DFT results

Within transition-state theory on r2SCAN+rVV10, the etch step (*O)2(*S)SiF + HCl(g) → (*O)2SiClF + *SH (HCl breaking the Si-S back bond; S in place of one of the site's O neighbours) on α-cristobalite SiO₂(101) surface with 4.9 single silanols/nm² (1.63 nm² cell) (remark: this method missed its lab check on barriers) is found to have a log10 reaction rate (s⁻¹ per free site, from gas, 1 Torr, 25 °C) of -13.8, a log10 reaction rate (s⁻¹ per free site, from gas, 1 Torr, 250 °C) of -6.7, a log10 reaction rate (s⁻¹ per free site, from gas, 1 Torr, 600 °C) of -2.9, a log10 of the rate constant in s⁻¹ for passage from the adsorbed state through the TS at 25 °C of -9.2, a log10 of the rate constant in s⁻¹ for passage from the adsorbed state through the TS at 250 °C of -0.2 and a log10 of the rate constant in s⁻¹ for passage from the adsorbed state through the TS at 600 °C of 4.5. A surface Al atom (bonded to 3 O, and to N of the adsorbate; 0.3 Å above the adsorbate-free surface's top heavy atom) beside the adsorbed product of the step SiMe2(NMe2)2 → SiMe2(NMe2)* + NMe2* on clean α-Al₂O₃(0001) (coverage 0.73 per nm²) was studied in HSE06 ΔSCF on r2SCAN+rVV10 geometries (remark: its lab check passed, but had no case like this; its calibration, in a metal, may not carry over; the product may have lower forms), where its Al 2p3/2 XPS binding energy referred to the vacuum level of the surface before adsorption and calibrated to a single measured peak equals 78.13 eV. KRh₂P₂ (space group I4/mmm) (r2SCAN structure) was studied in PBEsol + Boltzmann transport with a constant mean free path (remark: the same calculation in r2SCAN missed its lab check; so anisotropic that a polycrystal's value can lie far from the mean), where its effective carrier density derived from the magnitude of the averaged Hall coefficient at 295 K equals 0.855 ×10²² cm⁻³ and its 295 K Hall mobility per nm of MFP equals 3.06 cm²/Vs. Within r²SCAN, an O atom (bonded to 2 In and 2 Zn; 2.70 Å from the defect) at interstitial H (charge +1; as a hydroxyl; nearest metals In at 2.6 Å, In at 2.6 Å, Ga at 2.8 Å, Zn at 3.1 Å and In at 3.1 Å) in low-density non-crystalline InGaZnO₄ (mass density 5.53 g/cm³) (remark: not checked against measurements; a learned potential made the glass; includes a lasting rearrangement of the glass; without the cell's charged background, about 0.2 eV higher per unit of positive charge; with the core hole its sign may differ) is found to have an initial-state O 1s binding energy relative to the average for oxygen in the defect-free film of -0.33 eV and an initial-state O 1s core-level shift (CLS) from the same atom's binding energy in the pristine structure of -0.15 eV. Within TASK, a Si dangling bond (backed by three O) near the interface of SiO2 on Si(001) (model 4) (3.8 Å into the amorphous SiO2 from interface 1) (remark: one site in one model; the same calculation in HSE06 missed its lab check) is found to have an Et − Ev (+1/0), Si of 0.74 eV. Within CCSD(T)//PBE0-D3(BJ), the gas-phase reaction Zn(OtBu)2 + H2O → Zn(OH)(OtBu) + tBuOH (remark: not checked against measurements; the saddle lies below the separated products; the reactants first form a complex; the barrier from the reactants' complex may be much higher) is found to have a ΔH^‡ at 298 K for one step, referenced to isolated reactants of -26.6 kJ/mol. The reaction Mo(MeCp)(CO)2(NO) → O* + C8H7MoNO2* (Mo(MeCp)(CO)2(NO) = dicarbonyl(methylcyclopentadienyl)(nitrosyl)molybdenum) at a full inhibitor layer of (dimethylamino)trimethylsilane (bound by SiMe3(NMe2) → SiC5H14N* + ½ H2; 2.0 per nm²) on bare W(110) slab (1.48 nm² cell, gas at 10 Pa) was studied in transition-state theory on optB88-vdW//r2SCAN+rVV10 (remark: not checked against measurements; from a constrained structure, not a true saddle; the inhibitors move aside, over an unknown barrier; the top may be a constrained point on the way into the layer; with estimated vibrations), where its common logarithm of the net per-site reaction rate in s⁻¹ at 150 °C, competition from other reactions ignored equals -3.9, its common logarithm of the net per-site reaction rate in s⁻¹ at 250 °C, competition from other reactions ignored equals -4.1 and its common logarithm of the net per-site reaction rate in s⁻¹ at 350 °C, competition from other reactions ignored equals -4.2. aqueous Ta-O scission with H₂PO₄⁻ as the etching species (TaO(OH)₂-OTaO(OH)₂ cluster for Ta₂O₅) (3 further explicit waters, etchant at 1 mol/L, a path on which the metal first binds the new group) was studied in ωB97M-V/SMD//B3LYP-D4 (remark: this method missed its lab check; in ωB97M-V/SMD it lies below a neighboring minimum, so is no barrier from that side; includes the metal's uptake of water; the metal may hold too few waters; forms with a further bridge, which can be much lower, were left out), where its Gibbs free energy change from the isolated reactants to transition state 3 (tantalum–oxygen bond scission) at 25 °C equals -44.1 kJ/mol. the reaction WH₂Cl(g) + e⁻ → WHCl⁺(g) + H⁻(g) + e⁻ was studied in PBE0-D3(BJ)//ωB97X-D3(BJ) (remark: not checked against measurements), where its 0 K thermochemical threshold energy equals 10.49 eV. An O atom (bonded to 2 In and 2 Zn; to 1 In, 1 Ga and 2 Zn without the defect; 3.48 Å from the defect) at interstitial H (charge -1; as a hydroxyl; nearest metals In at 2.6 Å, In at 2.6 Å, Ga at 2.7 Å, Zn at 2.8 Å and In at 3.1 Å) in amorphous InGaZnO_x (In/Ga/Zn molar ratio 3/1/2) was studied in r²SCAN (remark: not checked against measurements; a learned potential made the glass; it may ionize in a larger cell; metals trap two of the electrons, and in HSE06 such forms are almost never as stable as charge +1; without the cell's charged background, about 0.2 eV higher per unit of positive charge; with the core hole its sign may differ), where its initial-state O 1s binding energy relative to the average for oxygen in the defect-free film equals -0.37 eV and its initial-state O 1s core-level shift (CLS) from the same atom's binding energy in the pristine structure equals -0.26 eV. Within RPBE on rescaled rev-vdW-DF2 geometries, Br in place of one Ta atom 4.6 Å below the Ta(110) surface (remark: the same calculation in rev-vdW-DF2 missed its lab check on pure metals) is found to have a substitution energy of Br for Ta (Br referenced to gas-phase HBr minus ½ H₂, Ta to solid Ta) of 2.87 eV. rs-AlN with 41.7 cation% Y (stress-free, one quasi-random Al28Y20N48 cell) was studied in r2SCAN+rVV10, where its average Bader charge of Al equals 2.48 e, its average Bader charge of Y equals 1.99 e and its average Bader charge of N equals -2.28 e. the gas-phase dissociation SiMe2(NHSiMe3) → SiMe(NHSiMe3) + CH3 was studied in CCSD(T)//ωB97X-D3(BJ) (remark: not checked against measurements), where its bond dissociation energy D_0 equals 2.10 eV. Within LAK on r2SCAN geometries, a Ga atom (bonded to 4 O; 3.16 Å from the defect) at interstitial H (charge +1; as a hydroxyl; nearest metals In at 2.6 Å, Zn at 2.7 Å, In at 2.7 Å, Ga at 2.7 Å and In at 2.8 Å) in amorphous InGaZnO_x (In/Ga/Zn molar ratio 3/1/1) (remark: such values missed their lab check; a learned potential made the glass) is found to have a C_Q(⁷¹Ga) of 17.9 MHz. Within DD-r2SCAN, a v_N center in w-AlN (in its lowest form at each charge) (remark: not checked against measurements) is found to have a (+1/0) CTL above the VBM of 4.75 eV, a ∂(ε(+1/0) − E_VBM)/∂P of 1 meV/GPa and a d[EC − ε(+1/0)]/dP of 42 meV/GPa. Within a mean-field microkinetic model on rev-vdW-DF2 (worse than guessing on published processes), thermal ALD of Ru on Ru(0001) from Ru(Me-amd)2(CO)2, then O3 (doses: 10 Pa for 2 s then 100 Pa for 10 s, with 5 s purges, Me-amd: N,N'-dimethylacetamidinate) (remark: this model missed its lab check; the model has no sink for the precursor's carbon, so any that stays limits growth; no growth of Ru, with solid RuO2 favoured; that may be false, as this functional puts deposition too far uphill) is found to have a net per-cycle Ru growth at 100 °C of 0.00 atoms/nm². Within r2SCAN+rVV10//rev-vdW-DF2, the reaction Ni(iPr-dad)2(g) + AlI3(g) → NiAl(s) + 6 C2H2(g) + 4 HCN(g) + 13/2 H2(g) + 3 HI(g) (iPr-dad: 1,4-diisopropyl-1,4-diazabutadiene) (remark: this method missed its lab check, putting depositions too far uphill) is found to have an electronic energy change of the reaction, ΔE of 27.42 eV, a thermodynamic driving force as ΔG of reaction at 200 °C, each gas at 1 bar of 12.21 eV, a thermodynamic driving force as ΔG of reaction at 300 °C, each gas at 1 bar of 9.60 eV and a thermodynamic driving force as ΔG of reaction at 400 °C, each gas at 1 bar of 6.97 eV. Within r2SCAN+rVV10, anatase TiO₂ co-doped with 2 Sc on Ti and 2 Cl on O sites per 8 formula units (lowest arrangement found, stress-free, space group P1) (remark: not checked against measurements) is found to have a smallest unit-cell parameter of 3.798 Å, a second-largest lattice parameter of 3.825 Å, a maximum lattice parameter of 11.444 Å, a V_cell/Z of 41.03 Å^3 and a maximum ionic displacement relative to the ideal sites of 1.06 Å. One H2 molecule in silicon (amorphous, hydrogenated, 10 at.% H, cell formula H₁₂Si₁₀₈) (at one cell's lowest site, centred 2.89 Å from the nearest atom of the undisturbed glass, closest contact H to Si 2.66 Å) was studied in PBE0-D3(BJ) on r2SCAN+rVV10 geometries (remark: not checked against measurements; a learned potential made the glass), where its incorporation energy E_inc (free-gas reference, negative means bound) equals -0.09 eV. A Mo_Hf center in monoclinic HfO₂ (space group P2₁/c) (net spin 2 μB at charge 0 and 3 μB at charge -1) was studied in DD-r2SCAN + one-dimensional multiphonon theory with HSE06 coupling (remark: such values missed their lab check badly, and real capture can be far faster), where its electron trapping cross-section at 300 K, direct multiphonon mechanism, trap charge 0 before capture equals 3.9e-17 cm². gaseous SiEt(NMe2)3⁺ (doublet, cation of: tris(dimethylamino)(ethyl)silane) was studied in ωB97X-D3(BJ), where its Si Hirshfeld charge equals 0.48 e, its Hirshfeld fragment charge of C2H5 equals 0.01 e, its q_min (Hirshfeld, one NMe2 ligand) equals 0.01 e, its highest Hirshfeld charge on an NMe2 ligand equals 0.28 e, its Hirshfeld Nα − Nβ for the Si atom equals 0.01 and its Hirshfeld spin density on the ethyl group equals 0.00. Within r2SCAN ΔSCF, a Se_O center in bixbyite In₂O₃ (charge 0, atom: In with 5 O at 2.08 to 2.24 Å and 1 Se at 2.49 Å, 2.5 Å from the defect) (remark: such values missed their lab check, which had only other elements) is found to have an In 3d XPS chemical shift vs. the equivalent site in the defect-free crystal of 0.13 eV, an In 3d core-level binding energy shift relative to the average over In sites in the perfect crystal of 0.09 eV, an initial-state contribution to the In 3d core-level shift relative to the same site in the perfect crystal of 0.32 eV and a ΔEB(In 3d) due to final-state effects (vs. the same site in the pristine host) of -0.19 eV. Within rev-vdW-DF2, the reaction CH3CH2C* → CH3CHC* + H* on Rh(111) (remark: this method missed its lab check) is found to have a reaction barrier measured from the adsorbed reactant of 0.76 eV. Within ωB97X-D3(BJ), gaseous Nb(NH2)5 (name: pentaamidoniobium) is found to have a shortest distance from the central niobium atom to a ligand nitrogen atom of 1.972 Å, a maximum centre-to-ligand Nb–N distance of 2.021 Å, a smallest N–Nb–N valence angle of 83 deg and a largest ∠N–Nb–N of 160 deg. O on N's site (4.2 Å into the electrode from the electrode's outer plane; nearest its centre are O at 0.0 Å, Ti at 2.2 Å and Ti at 2.2 Å) in a stack of monoclinic HfO₂(010) slab contacted on both sides by TiN(001), with a surplus of 3.7 O atoms nm⁻² was studied in PBEsol on r2SCAN geometries (remark: atoms' shifts narrowly missed their lab check; one small model of the interface), where its mean initial-state Ti 2p core-level shift (CLS) in binding energy due to the defect for 4 atoms at 2.2 Å from its centre (lower in value of 2 inequivalent sets there) equals 0.01 eV, its defect-induced Ti 2p core-level binding energy shift (initial-state approximation, mean of 2 atoms at 2.2 Å from the defect centre, higher-valued of 2 groups there) equals 0.07 eV, its mean defect-induced chemical shift of the nitrogen 1s binding energy (initial state, 2 atoms at 2.9 Å from the defect centre) equals -0.01 eV and its mean defect-induced chemical shift of the nitrogen 1s binding energy (initial state, 8 atoms at 3.0 Å from the defect centre) equals 0.06 eV. Within r²SCAN, an O atom (bonded to 3 In and 1 Zn; 2.89 Å from the defect) at an O vacancy (charge 0; the missing O was bonded to 2 In and 2 Zn; nearest metals Zn at 1.7 Å, In at 1.7 Å, In at 2.3 Å, Zn at 3.0 Å and Ga at 3.5 Å) in amorphous InGaZnO_x (In/Ga/Zn molar ratio 1/1/2) (remark: not checked against measurements; a learned potential made the glass; the structure isn't a minimum in HSE06; with the core hole its sign may differ) is found to have an initial-state O 1s binding energy relative to the average for oxygen in the defect-free film of 0.24 eV and an initial-state O 1s core-level shift (CLS) from the same atom's binding energy in the pristine structure of -0.02 eV. The model's only O atom bonded to three Zr and one W in the orthorhombic Hf0.5Zr0.5O2 in a stack of Hf₀.₅Zr₀.₅O₂ (orthorhombic) between two W(001) contacts was studied in PBEsol on r2SCAN geometries (remark: atoms' shifts narrowly missed their lab check; one small model of the interface; the shift's zero is unsure by a few tenths of an eV), where its initial-state O 1s binding-energy shift (relative to the mean line 3 to 5.5 Å from the metal in the orthorhombic Hf0.5Zr0.5O2) equals 0.45 eV. Within PBE0-D3(BJ)/SMD//B3LYP-D4, aqueous Ge-H bond hydrolysis in GeH(GeH₃)₂-H (a Ge model cluster) (6 further explicit waters, in pure water, direct path with no adduct) (remark: this method missed its lab check) is found to have a G_rel of the reactant complex (RC) at 25 °C, with the infinitely separated reactants set to zero of 17.2 kJ/mol, a ΔG‡ vs. separated reactants (Ge–O formation, Ge–H cleavage, H transfer, 25 °C) of 185.4 kJ/mol and a product-complex free energy at 25 °C, referenced to the free reactants of 24.4 kJ/mol. Cd on Si's site in GeSi3 (space group P-4m2) (an ordered alloy, on the 2g site with 2 Si + 2 Ge neighbours at a mean 2.38 Å) was studied in HSE (remark: a charge may not be stable; a further charge may be stable; this method missed its lab check), where its lowest value of q among the stable charge states equals -2 e. A C atom (in C7H7O; bonded to 2 H, O and C) of reacted benzaldehyde (turned into C7H7O (with H from the slab, on Si)) on H:Si₀.₅Ge₀.₅(100)-(2×1) with both atoms of every dimer singly H-terminated (coverage 0.82 per nm²) was studied in PBEsol ΔSCF on r2SCAN+rVV10 geometries (remark: its lab check passed, but had no case like this; one random arrangement of the alloy; other products may be lower), where its C 1s XPS binding energy referred to the vacuum level of the surface before adsorption and calibrated to a single measured peak equals 291.06 eV. Within HISS, near-interfacial V_O in an amorphous La₂O₃/HfO₂ bilayer, both layers amorphous (0.5 Å into the amorphous La2O3 from interface 1, total charge +1, reaction: H in the O vacancy → the vacancy + H on a nearby anion) (remark: one path at one site in one model; not checked against measurements) is found to have a forward energy barrier of 3.30 eV, an activation energy for the reverse reaction, Ea,r of 0.57 eV and a reaction energy, ΔE of 2.73 eV. N trapped at a vacancy in Pt (space group Fm-3m) (N next to 4 Pt) was studied in r²SCAN (remark: not checked against measurements; run without spin, though r2SCAN would give the crystal moments; a site further from the vacancy may bind it more), where its Eb of interstitial N to the vacancy (no ZPE, Eb > 0 for attraction) equals 0.10 eV and its interstitial N–vacancy binding energy including zero-point energy (positive = attractive) equals 0.10 eV.